First-principles data

HSEsol run on hexagonal-diamond Ge (P63/mmc), (11-20) surface, 8.0 Å film, hydrogen-capped finished: ionization potential = 5.10 eV
DFT-PBE run on MgZnO2 (R3m), neutral O vacancy (next to 3 Mg and 1 Zn), 28-atom cell, from the pure elements (remark: doubtful: it includes the strain energy of another functional's geometry) finished: formation energy E_f = 5.29 eV
DFT (r2SCAN) run on Ga6N5P (P3m1), neutral Ga vacancy (site 6 of 6), 36-atom cell finished: avg. 1NN radial relaxation around the defect (+ outward, − inward) = 0.288 Å, maximum host-atom displacement = 0.297 Å
DFT-PBE run on RuMnO4(010) surface (#65), 12.8 Å thick (remark: doubtful) finished: work function Φ = 6.04 eV
DFT-PBE run on SrZn2As2(11-20) surface (#164), 8.5 Å thick finished: ionization potential = 3.89 eV
DFT-PBEsol run on BaCaHf2O6 (#121) finished: volume per atom = 13.6 Å³/atom
MACE-MPA-0 (machine-learned potential) run on CoNiCu (#156) finished: volume per atom = 11.3 Å³/atom
DFT-PBE run on Tl2WCl6 (Fm-3m), (110) surface, 7.1 Å film finished: work function Φ = 4.62 eV
rev-vdW-DF2 run on ordered W0.75Mo0.25Se2 (#25), neutral Mo-on-Se antisite (Mo(Se)) (site 1 of 4), 24-atom cell, μ_i = μ_i(pure element) finished: formation energy E_f = 4.97 eV
DFT-PBEsol run on CaMnSi (P4/nmm), Al substituting for Si, 25% Al finished: DOS within ~0.4 eV of E_F = 0.770 states/eV per atom, spin polarisation near the Fermi level = -28.19 %, net spin magnetic moment per cell = 8.113 Bohr magnetons, maximum atom-resolved spin moment = 2.000 Bohr magnetons
DFT (r2SCAN) run on Ru3Ga4 (#12), -0.5% biaxial strain in the (100) plane finished: DOS within ~0.4 eV of E_F = 0.670 states/eV per atom
PBE0@PBE run on B3 AlP(110) surface, 9.7 Å thick finished: electron affinity χ = 4.25 eV
DFT (r2SCAN) run on CoNiAl5(010) surface (#8), 5.6 Å thick (remark: doubtful: it includes the strain energy of another functional's geometry) finished: surface energy per unit area = 1.35 J/m2
DFT-PBE run on FeCo2 (P-3m1), Pt substituting for Fe, 25% Pt finished: DOS within ~0.4 eV of E_F = 1.069 states/eV per atom, spin polarisation near the Fermi level = -53.79 %, net spin magnetic moment per cell = 20.99 Bohr magnetons, maximum atom-resolved spin moment = 2.464 Bohr magnetons
DFT-PBE run on Be2LaYO5 (Cc) (remark: doubtful) finished: electron effective mass m* = 2.32 m_0
DFT-PBEsol run on CaF2 (#225), neutral interstitial H atom (H(i)), 24-atom simulation cell finished: net spin magnetic moment per cell = 1 Bohr magnetons, maximum atom-resolved spin moment = 0.699 Bohr magnetons